Calculated properties

Calculations on Hf₀.₅Zr₀.₅O₂:Ge (Pca2₁, Ge on 6.25% of cation sites) ((001) thin film, in-plane biaxial strain +1%, one Hf₁₅Zr₁₅Ge₂O₆₄ quasirandom supercell, homogeneous ferroelectric switching along the Pbcm path in which O²⁻ penetrates the cation planes) with LDA (remark: not checked against measurements) yield an energy barrier to polarisation reversal, ΔE_b of 160.2 meV per formula unit, an E_reversed − E_initial (dopants fixed in place) of 0.5 meV per formula unit and a c-axis spontaneous polarization, half the polarization change on switching of 76.3 μC/cm2. With r2SCAN, we obtain for Ca/Si co-substituted wurtzite AlN with cation-site fractions of 12.5% Ca and 12.5% Si (0 GPa, one Al₃₆Ca₆Si₆N₄₈ quasirandom supercell, lowest of the unconstrained ferroelectric switching paths found, 48 formula units) (remark: not checked against measurements) an energy barrier to polarisation reversal, ΔE_b of 64.7 meV per formula unit. With r2SCAN, we obtain for wurtzite AlN with Mg on 16.7% of the cation sites and V on 8.33% of the cation sites (stress-free, one quasi-random Al36Mg8V4N48 cell, uniform polarization reversal through the layered hexagonal structure) (remark: not checked against measurements) an energy barrier to polarisation reversal, ΔE_b of 156.4 meV per formula unit, an E_reversed − E_initial (dopants fixed in place) of 6.9 meV per formula unit and a c-axis spontaneous polarization, half the polarization change on switching of 131.1 μC/cm2. With r²SCAN+rVV10, we obtain for polar orthorhombic (Pca21) Hf₀.₅Zr₀.₅O₂ with Ca on 3.12% of the cation sites and compensating vacancies on 1.56% of the O sites ((001) thin film, in-plane biaxial strain +3%, one Zr₁₆Hf₁₅CaO₆₃ quasirandom supercell, homogeneous ferroelectric switching along the Pbcm path in which O²⁻ penetrates the cation planes) (remark: not checked against measurements) an energy barrier to polarisation reversal, ΔE_b of 157.4 meV per formula unit, an E_reversed − E_initial (dopants fixed in place) of 0.9 meV per formula unit and a c-axis spontaneous polarization, half the polarization change on switching of 71.4 μC/cm2. With r2SCAN, we obtain for cation-codoped polar orthorhombic ZrO₂ containing In (3.12% of cation sites) and Nb (3.12% of cation sites) (zero external stress, single Zr₃₀InNbO₆₄ SQS cell, concerted ferroelectric switching via tetragonal geometry) (remark: not checked against measurements) an energy barrier to polarisation reversal, ΔE_b of 37.3 meV per formula unit, an E_reversed − E_initial (dopants fixed in place) of -0.8 meV per formula unit and a c-axis spontaneous polarization, half the polarization change on switching of 51.3 μC/cm2. With HSE06 on r²SCAN+rVV10 geometries, we obtain for wurtzite Al₀.₆₇Sc₀.₃₃N doped with 16.7% Ga on the cation sites (0 GPa, one Al₂₄Sc₁₆Ga₈N₄₈ quasirandom supercell, lowest of the unconstrained ferroelectric switching paths found, 48 formula units) (remark: not checked against measurements) an energy barrier to polarisation reversal, ΔE_b of 66.7 meV per formula unit. Calculations on polar orthorhombic (Pca21) HfO₂ with Pb on 6.25% of the cation sites and compensating vacancies on 3.12% of the O sites (stress-free cell, one SQS of composition Hf₃₀Pb₂O₆₂, uniform +P to -P reversal, polar ↔ spacer layers) with LDA (remark: not checked against measurements) yield an energy barrier to polarisation reversal, ΔE_b of 79.7 meV per formula unit, an E_reversed − E_initial (dopants fixed in place) of 59.8 meV per formula unit and a c-axis spontaneous polarization, half the polarization change on switching of 50.7 μC/cm2. With LDA, we obtain for polar orthorhombic (Pca21) HfO₂ with Sc on 6.25% of the cation sites and compensating vacancies on 1.56% of the O sites (zero external stress, single Hf₃₀Sc₂O₆₃ SQS cell, concerted ferroelectric switching via tetragonal geometry) (remark: not checked against measurements) an energy barrier to polarisation reversal, ΔE_b of 59.3 meV per formula unit, an E_reversed − E_initial (dopants fixed in place) of 5.2 meV per formula unit and a c-axis spontaneous polarization, half the polarization change on switching of 53.0 μC/cm2.